When CdAl4As2P2S (Pm) is calculated with PBEsol+D3(BJ) (remark: doubtful: it includes the strain energy of another functional's geometry), the ΔE_mix vs. R3m CdAl4P4S and R3m CdAl4As4S is 4.085 meV atom⁻¹.